DFT results

Q: What does a collision-limit estimate on PBE0-D3(BJ) with Lindemann falloff give for the gas-phase reaction WF5 → WF4 + F (remark: not checked against measurements)?
A: The log10 of the upper limit to the rate constant in s⁻¹ at 300 °C in 100 Pa of N₂ is -25.1.

Q: What does transition-state theory on ωB97M-V//r²SCAN+rVV10 give for the reaction O-H* + AsH3 → O-AsH2* + H2 on dried amorphous SiO2, with strained, exposed Si and 1.4 free OH per nm² (1.45 nm² cell, gas at 10 Pa) (remark: r2SCAN+rVV10 missed its lab check on sticking probabilities; one patch of a glass that a learned potential made; the slab has a lower form; with estimated vibrations)?
A: The log10 of the site-normalised net rate (s⁻¹) at 150 °C, parallel reactions not considered is -26.0, the log10 of the site-normalised net rate (s⁻¹) at 250 °C, parallel reactions not considered is -20.8, the log10 of the site-normalised net rate (s⁻¹) at 350 °C, parallel reactions not considered is -17.2 and the log10 of the site-normalised net rate (s⁻¹) at 450 °C, parallel reactions not considered is -14.6.

Task: estimate the r²SCAN result for a Ga atom (bonded to 4 O; 3.14 Å from the defect) at interstitial H (charge -1; as H on metal; nearest metals In at 1.8 Å, In at 2.8 Å, Zn at 3.1 Å, Ga at 3.1 Å and Zn at 3.3 Å) in amorphous InGaZnO4 (cooled at 270 K/ps) (remark: not checked against measurements; a learned potential made the glass; usually not the lowest form at this charge; without the cell's charged background, about 0.2 eV higher per unit of positive charge; with the core hole its sign may differ).
Answer: initial-state Ga 1s core-level shift (CLS) from the mean Ga binding energy in the defect-free film 0.07 eV and initial-state contribution to the Ga 1s binding energy shift, referenced to the same atom with no defect present 0.11 eV

Task: estimate the r²SCAN result for P at the Σ3 symmetric tilt boundary with (112) boundary plane and [11̄0] tilt axis in fcc Cu (substituting for Cu on the boundary plane, one solute atom per 0.63 nm²) (remark: this method missed its lab check).
Answer: dopant or impurity segregation energy, bulk Cu substitutional site as zero (negative if trapped) -0.23 eV